Computed values

Ti4Ru5Al [P4/mmm], (101) surface, 11.9 Å film by GGA-PBEsol -> surface energy 3.21 J/m²